r2SCAN run on Sc2Hf3ZrN6 (C2/m) finished: 450 nm reflectance = 33 %, 550 nm reflectance = 89 %, 633 nm reflectance = 92 %, 650 nm reflectance = 93 %
r2SCAN run on tetragonal Ga6LaMn (P4/mmm) finished: net spin moment = 0.38 μB/atom
r2SCAN+U shifted to the HSE06 gap run on triclinic Ba2MgMo4O28P8 (P1) finished: refractive index at 47° from [001] at a wavelength of 589 nm = 1.76, refractive index at 589 nm in a direction 39° from the b axis = 1.78, n(589 nm) at 38° from the a axis = 1.81
r2SCAN+U run on triclinic FMn6O11 (P1) finished: average volume per atom = 9.5 Å³/atom
r2SCAN run on Na2Mn2Se3 (C2/c) finished: average volume per atom = 24.2 Å³/atom
r2SCAN+rVV10 run on rhombohedral HgPu3Rb4S8 (R-3m) finished: average volume per atom = 27.6 Å³/atom
r2SCAN run on Ni9AlGe2 (P4/mmm) (remark: metallic, and in good metals electrons carry most of the heat) finished: Pugh's ductility index (B/G) = 2.05, longitudinal speed of sound = 6.28 km/s, shear wave velocity = 3.42 km/s, average speed of sound = 3.81 km/s, Debye temperature θD = 510 K, κph,min = 1.5 W/(m K)
r2SCAN run on monoclinic AgBa2Pt (P21/m) finished: Bader partial charge averaged over Ba sites = 1.18 e, Bader partial charge averaged over Pt sites = -1.53 e, Bader partial charge averaged over Ag sites = -0.82 e